Calculated properties

r2SCAN meta-GGA run on Ba2OI2 (Ibam), substitutional chlorine impurity at the oxygen site (Cl_O), substitution level 1/10 finished: calculated largest spacing between adjacent energy levels near the Fermi level = 3.367 eV, calculated ε(lowest unoccupied) − ε(highest occupied) = 0.000 eV
DFT-LDA run on CdZnS2 (P3m1), (11-20) surface, 5.9 Å film finished: conduction band minimum below the vacuum level = 3.97 eV
DFT (PBEsol) run on In2MnFeO6 (P-6m2) finished: average DOS within approximately ±0.4 eV of the Fermi level = 0.266 states/eV per atom, spin polarization P close to the Fermi level = -4.61 %, maximum site-projected spin moment = 3.883 Bohr magnetons
HSE06 hybrid DFT run on Lu2YN3 (Immm) finished: calculated energy band gap = 0.98 eV
PBE+D3(BJ) run on CdI2-type HfS2 finished: mean atomic volume = 21.5 A^3/atom
PET-OMAD-S (machine-learned potential) run on (11-20) TaWN2 surface (P-6m2), 5.8 Å thick film finished: E_surf = 2.39 J/m²
DFT (PBE) run on Cu2O (Pn-3m), (111) surface, 5.0 Å film finished: conduction band minimum below the vacuum level = 4.49 eV [measured: Cu2O (cuprite, Pn-3m): electron affinity 3.3 eV (approximate)]
DFT (PBEsol) run on Ti2SiGe3 (C2), (100) surface, 4.3 Å film finished: work function = 4.52 eV
DFT-LDA run on YScSi2O7 (C2), neutral oxygen interstitial (O_i), 33-atom simulation cell, with respect to the elemental phases (remark: doubtful: it includes the strain energy of another functional's geometry) finished: E_f = 1.07 eV
r2SCAN meta-GGA run on TaNb3As2P2 (Pmm2), S substituting for P (next to 6 Nb), 12.5% S finished: cell length a = 3.370 Å, length of lattice vector b = 3.413 Å, cell parameter along the c axis = 11.60 Å, avg. dopant–NN distance (6 neighbors) = 2.558 Å, relative change in mean atomic volume = -0.147 %
r2SCAN meta-GGA run on Bi4SeS3I4 (Pm) finished: electron effective mass = 0.39 m₀
r2SCAN meta-GGA run on (10-10) 2H-AlN surface, 13.5 Å thick film finished: ionization energy = 5.80 eV [measured: AlN (P63mc): ionisation energy 9.5 eV (air-exposed epitaxial film, unchanged after sputter and anneal, synchrotron ARUPS)]
DFT (PBE) run on (110) LiAg2Cd surface (Fm-3m), 4.6 Å thick film (remark: doubtful: it includes the strain energy of another functional's geometry) finished: E_surf = 0.63 J/m²
r2SCAN meta-GGA run on lautite (CuAsS) (Pnma), (100) surface, 11.4 Å film finished: calculated minimum direct band gap = 0.356 eV
r2SCAN+SOC run on (001) fcc Pd surface, 7.8 Å thick film finished: average DOS within approximately ±0.2 eV of the Fermi level = 1.946 states/eV per atom
DFT (PBE) run on FeSi-type CoGe, neutral germanium monovacancy (V_Ge), calculated in a cell of 32 atoms finished: mean outward NN displacement Δr around the defect = -0.038 Å, largest displacement of a host atom = 0.151 Å
DFT (PBEsol) run on HfTiGe2 (P21/m), (010) surface, 11.4 Å film finished: work function = 3.78 eV
MACE-MPA-0 (machine-learned potential) run on K3LiNb4O12 (R3m) finished: ω_max(Γ) of the simulation cell = 868.4 cm^-1, mixing energy relative to LiNbO3 and KNbO3 in the R3c structure = 26.44 meV per atom
DFT-LDA run on MgNiO2 (R-3m) finished: maximum site-projected spin moment = 1.504 Bohr magnetons
DFT (PBE) run on BaSc2B2O7 (R32) finished: static ε_r = 6.8
MACE-MPA-0 (machine-learned potential) run on TiAl2GaO6 (R3) finished: mean atomic volume = 9.5 A^3/atom
B3LYP run on CsRbPdCl6 (F-43m), neutral interstitial copper (Cu_i), calculated in a cell of 36 atoms finished: maximum site-projected spin moment = 0.556 Bohr magnetons
WC run on NbMoCN (P3m1) finished: average DOS within approximately ±0.4 eV of the Fermi level = 0.369 states/eV per atom
r2SCAN meta-GGA run on Cd12S10TeSe (P1) finished: hole effective mass m_h* harmonically averaged over directions = 0.416 m₀, mixing energy relative to Cd6S5Se and Cd6S5Te in the Cm structure = 0.001 meV per atom
PBE+rVV10L run on TaNb, (100) film, about 10 Å thick ({100} on the underlying cubic axes), with Ti for the outermost Nb finished: work function = 3.62 eV
revTPSS run on LiIn2Ag (P4/mmm) (remark: doubtful: it includes the strain energy of another functional's geometry) finished: mixing energy relative to LiAg3 and LiIn3 in the Pm-3m structure = -28.01 meV per atom
revPBE run on MoSSe (P-3m1), 2D sheet, 3 layers thick (remark: doubtful) finished: conduction band minimum below the vacuum level = 3.69 eV
DFT (PBE) run on (110) CsCl-type LaHg surface, 11.1 Å thick film finished: average DOS within approximately ±0.2 eV of the Fermi level = 1.370 states/eV per atom
DFT (PBE) run on ordered In0.5Ga1.5O3 (R3) finished: Hill-averaged shear modulus G_H = 74.50 GPa, VRH Young's modulus = 196.3 GPa, elastic constant C11 = 318.6 GPa, elastic constant C12 = 152.5 GPa, elastic constant C13 = 103.5 GPa, elastic constant C33 = 272.5 GPa
r2SCAN meta-GGA run on PuNi3-type ThFe3 (R-3m), substitutional hafnium impurity at the thorium site (Hf_Th) (16-fold site), 16.7% Hf substitution finished: average DOS within approximately ±0.4 eV of the Fermi level = 0.832 states/eV per atom, spin polarization P close to the Fermi level = -39.61 %, total spin magnetic moment of the cell = 38.84 Bohr magnetons, maximum site-projected spin moment = 2.753 Bohr magnetons
SevenNet-l3i5 (machine-learned potential) run on BaPbHf2O6 (P4/mmm) finished: mean atomic volume = 14.6 A^3/atom
DFT (PBEsol) run on (100) BaTa2O6 surface (Pbam), 9.1 Å thick film finished: E_surf = 0.82 J/m²